Computed values

Within r2SCAN+U+rVV10, Mn₂CsBr₆ in C2/m, monoclinic is found to have a magnetic moment per atom of 1.00 Bohr magnetons per atom.

Within r2SCAN, Mn₂ZrGe₂ in I4/mmm, tetragonal is found to have a magnetic moment per atom of 0.99 Bohr magnetons per atom.

Rh₇Ni₃ in C2/m, monoclinic was studied in r2SCAN, where its magnetic moment per atom equals 0.64 Bohr magnetons per atom.

Within r2SCAN+U, NbFeLi₄Te₂O₁₂ in P1, triclinic is found to have a magnetic moment per atom of 0.00 Bohr magnetons per atom.

Within r2SCAN+U, MnRa₃O₅ in I4/mcm, tetragonal is found to have a magnetic moment per atom of 0.00 Bohr magnetons per atom.

Within r2SCAN, Al₄RhCo₃ in P4/mmm, tetragonal is found to have a magnetic moment per atom of 0.03 Bohr magnetons per atom.

Within r2SCAN, Co2HfGa in Fm-3m is found to have a magnetic moment per atom of 0.00 Bohr magnetons per atom. Measurements on it find a saturation moment per atom of 0.135 μB (L2_1).

VFeCo in I4mm was studied in r2SCAN, where its magnetic moment per atom equals 0.97 Bohr magnetons per atom.

Within r2SCAN, GaZnSr₂N in P2₁/m, monoclinic is found to have a magnetic moment per atom of 0.00 Bohr magnetons per atom.

Within r2SCAN, Co₂MnMgC in P4/mmm, tetragonal is found to have a magnetic moment per atom of 0.00 Bohr magnetons per atom.

Within r2SCAN, Rh₂Ca₂Li in Immm, orthorhombic is found to have a magnetic moment per atom of 0.00 Bohr magnetons per atom.

Y2InSn in P4/mmm was studied in r2SCAN, where its magnetic moment per atom equals 0.00 Bohr magnetons per atom.